With r2SCAN, we obtain for Ag_Si at the (011) twin boundary in C54 TiSi<sub>2</sub> (one solute atom per 1.13 nm², with a the shortest axis and c the longest) (remark: not checked against measurements; the fracture surfaces are metastable) a Rice-Wang change in the work of separation per solute atom (negative if embrittling) (solute at its most stable site on either fracture surface) of -1.77 eV, a change in the work of separation per area (solute at its most stable site on either fracture surface) of -0.25 J/m² and a free-surface segregation energy from a substitutional site in bulk TiSi2 (negative if bound) (solute at its most stable site on either fracture surface) of -2.15 eV.

With PBEsol, we obtain for Ag segregated at the Σ9 (114)[1-10] symmetric tilt grain boundary in fcc Cu (one solute atom per 1.08 nm²) (remark: only its sign in r2SCAN was checked against measurements) a Rice-Wang change in the work of separation per solute atom (negative if embrittling) (solute at its most stable site on either fracture surface) of -0.23 eV.

Calculations on bcc Mo symmetric tilt Σ9 (114)/[1-10] GB with C solute (one solute atom per 0.84 nm²) with r2SCAN (remark: only its sign was checked against measurements) yield a Rice-Wang change in the work of separation per solute atom (negative if embrittling) (solute at its most stable site on either fracture surface) of 0.34 eV and a change in the work of separation per area (solute at its most stable site on either fracture surface) of 0.06 J/m².

Calculations on O at the coincidence interface of Cu(111) with N-terminated TiN(111) (one solute atom per 0.66 nm², matched at 4:3 surface cells, rotated by 30°, TiN strained by -2.4% and -2.4%) with PBEsol (remark: the same calculation in r2SCAN missed its lab check; an idealized interface, with no sites tried inside the TiN) yield a Rice-Wang change in the work of separation per solute atom (negative if embrittling) (solute on the Cu fracture surface) of -1.66 eV.

Calculations on Co segregated to the coincidence interface between Ru(0001) and Ta-terminated TaN(0001) in the WC structure (one solute atom per 1.01 nm², matched at 16:13 surface cells, rotated by 13.9°, TaN strained by 2.2% and 2.2%) with PBEsol (remark: the same calculation in r2SCAN missed its lab check; an idealized interface, with no sites tried inside the TaN; the conductor would break within itself first) yield a Rice-Wang change in the work of separation per solute atom (negative if embrittling) (solute on the Ru fracture surface) of 0.40 eV.

With PBEsol, we obtain for silicon on Ru sites in the RuAl(110) / N-terminated TiN(111) coincidence interface (one solute atom per 1.64 nm², matched at 13:21 surface cells, rotated by 11.3°, TiN strained by 1.7% and -1.2%) (remark: the same calculation in r2SCAN missed its lab check; an idealized interface, with no sites tried inside the TiN) a Rice-Wang change in the work of separation per solute atom (negative if embrittling) (solute on the RuAl fracture surface) of -0.18 eV.

Calculations on S-for-Si substitution at the fluorite CoSi<sub>2</sub> Σ3 (112)[1-10] STGB (one solute atom per 1.04 nm²) with PBEsol (remark: not checked against measurements; the fracture surfaces are metastable) yield a Rice-Wang change in the work of separation per solute atom (negative if embrittling) (solute left where the cleavage finds it) of -1.27 eV.

With RPBE, we obtain for As_Si substitutional defect at the coincidence-site interface of tetragonal-phase WSi<sub>2</sub>(110) and Ti-terminated TiN(111) (one solute atom per 0.71 nm², matched at 4:9 surface cells, rotated by 0.2°, TiN strained by 1.2% and 0.4%) (remark: the same calculation in r2SCAN missed its lab check; an idealized interface, with no sites tried inside the TiN; the conductor would break within itself first) a Rice-Wang change in the work of separation per solute atom (negative if embrittling) (solute on the TiN fracture surface) of -1.63 eV.

Calculations on interstitial N at the coincidence interface of tetragonal WSi2(110) with Ta-terminated WC-type TaN(0001) (one solute atom per 0.71 nm², matched at 4:9 surface cells, rotated by 0.2°, TaN strained by 3.1% and 2.3%) with r2SCAN (remark: this method missed its lab check; an idealized interface, with no sites tried inside the TaN; the host has moments that may be an artifact; the conductor would break within itself first) yield a Rice-Wang change in the work of separation per solute atom (negative if embrittling) (solute on the WSi2 fracture surface) of -0.20 eV and a change in the work of separation per area (solute on the WSi2 fracture surface) of -0.05 J/m².

With r2SCAN+rVV10, we obtain for S substituting for Co at the coincidence interface of Si-terminated CoSi2(111) with two sheets of graphene (one solute atom per 1.10 nm², matched at 3:7 surface cells, rotated by 10.9°, graphene strained by 0.1% and 0.1%) (remark: the same calculation in r2SCAN missed its lab check; an idealized interface, with no sites tried inside the graphene) a Rice-Wang change in the work of separation per solute atom (negative if embrittling) (solute on the CoSi2 fracture surface) of -0.45 eV and a change in the work of separation per area (solute on the CoSi2 fracture surface) of -0.07 J/m².

Calculations on Rh (fcc) sigma-3 (111)[1-10] symmetric tilt grain boundary containing N (one solute atom per 0.75 nm²) with RPBE (remark: only its sign in r2SCAN was checked against measurements) yield a Rice-Wang change in the work of separation per solute atom (negative if embrittling) (solute at its most stable site on either fracture surface) of -2.17 eV.

With PBEsol, we obtain for Cu substitution for Ni at the (011) TB in MnP-type NiSi (one solute atom per 0.66 nm²) (remark: not checked against measurements) a Rice-Wang change in the work of separation per solute atom (negative if embrittling) (solute at its most stable site on either fracture surface) of -0.17 eV.